Calculated properties

F6 Nb1 Pb1 (110) surface (space group Fm3̄m), 9.4 Å thick layer
functional: r2SCAN+SOC
remark: doubtful: a missing or small moment may come from starting with too little spin, or none
computed band-gap energy: 0.0 eV

Ge1 La1 O1 Rh1 (101) surface (space group P4/nmm), 11.1 Å thick layer
functional: MS0
work function Φ: 2.6 eV

Be3 Mn1 Se4 (space group P4̄3m)
functional: SevenNet-l3i5 (machine-learned potential)
remark: not the ground state
compression modulus: 69 GPa

Nb2 Pt1 Ti1 (space group P4₂/mmc), Fe atom occupying a Pt lattice site, 1 of 8 replaced
functional: r2SCAN
DOS near E_F (about ±0.4 eV): 0.775 states/eV per atom

Eu1 Ge4 In2 Ir4 (100) surface (space group I4̄2m), 10.4 Å thick layer
functional: PBEsol
average nearest-neighbour interatomic distance: 2.521 Å
z_max − z_min of the slab's atomic positions: 9.520 Å
minimum interatomic distance: 2.356 Å

AgAl (space group P63/m), (0001) surface, 9.4 Å film
functional: r2SCAN
surface energy γ: 0.8 J/m²

NbRu3, (0001) film, about 9 Å thick
functional: rev-vdW-DF2
work function Φ: 4.8 eV

Al1 As4 B3 (112̄0) surface (space group R3m), 3.5 Å thick layer
functional: SG4
ionisation energy: 5.4 eV